DFT results

We ran DFT (r2SCAN) on Ti₃Al in Pmmn, no. 59 and found that its enthalpy of formation is -0.30 eV/atom. In the lab, Ti3Al (P63/mmc) shows a formation enthalpy of -23.5 kcal/mol (298 K).